Simulation summary

| compound | theory | remark | zero-frequency dielectric constant |
|---|---|---|---|
| a-Ti₀.₆₃La₀.₃₇Ox | r²SCAN | a learned potential made the glass | 28.0 |
| a-Sn₀.₄In₀.₂₈Al₀.₂₅Ga₀.₀₇Ox | r²SCAN | a learned potential made the glass | 14.0 |
| a-Ta₀.₅₂Ba₀.₂₇Te₀.₂₁Ox | r²SCAN | a learned potential made the glass | 16.1 |
| a-Hf₀.₃₇Zr₀.₃₃Ta₀.₃Ox | r²SCAN | a learned potential made the glass | 19.3 |
| amorphous Zr53Hf33Al14 oxide | r²SCAN | a learned potential made the glass | 20.6 |
| a-Ge–P–Te–Se (24 at.% Ge, 14 at.% P, 33 at.% Te and 29 at.% Se) | r²SCAN | a learned potential made the glass | 15.3 |
| amorphous Hf44W37Al19 oxide | r²SCAN | a learned potential made the glass | 12.5 |
| glassy HfZrSiON (27.8 at.% Hf, 4.3 at.% Zr, 3.6 at.% Si, 50.9 at.% O and 13.5 at.% N) | r²SCAN | a learned potential made the glass | 20.1 |